Calculated properties

[r²SCAN+rVV10] O-covered GaAs(110) at a coverage of 26.6 O atoms/nm², starting from the clean surface, in-plane supercell area: 1.35 nm2 (remark: a rebuilt layer, which a real surface needn't reach): mean Bader charge before the modification, lifted surface Ga bonded to 4 O of the added atoms = 0.70 e, mean Bader charge after the modification, lifted surface Ga bonded to 4 O of the added atoms = 1.97 e
[r²SCAN+rVV10] Br adsorbed on clean W(110), coverage 7.1 nm⁻², in-plane supercell area: 0.85 nm2: pre-modification mean Bader charge of surface W that becomes bonded to 1 added Br = -0.07 e, mean Bader charge of surface W bonded to 1 added Br, after modification = 0.18 e, mean interatomic distance, prior to modification, along the W–W back bonds that stay intact, for surface W binding 1 added Br = 2.717 Å, avg. W-W back bond length, modified surface, intact bonds, surface W with 1 added Br = 2.709 Å